Within r2SCAN meta-GGA, Fe6Ga2C (P4/mmm) is found to have an interband ε2 (0.5 eV) of 45, an interband ε2 (0.75 eV) of 44, an interband ε2 (1 eV) of 38, an interband ε2 (1.25 eV) of 32, an interband ε2 (1.5 eV) of 23 and an interband ε2 (2 eV) of 20.